| Crystal | Symmetry | Case | Functional | Theoretical band-gap energy [eV] |
|---|---|---|---|---|
| SiTe2 (silicon ditelluride) | Pa-3 | ε = +1.6% along [111], all other strain components zero | HSE06 | 0.00 |
| Sc5Pt4Ga | P4/mmm | - | vdW-DF | 0.00 |
| C4H12F4O2S2Sn2 | P-1 | under 3 GPa pressure | LDA | 3.77 |
| InGa6P3As4 | R3m | (0001)-plane biaxial strain: +3%, cell clamped out of plane | HSE06 | 1.10 |
| YAgO2 | R-3m | - | B3PW91 | 4.17 |
| MoCu3S4 | P-42m | - | HSE06 | 0.00 |
| PtCd2Ag2 | Cm | - | v2-sregTM | 0.00 |
| Sn2ZnO3 | P21/m | - | HSE06 | 1.28 |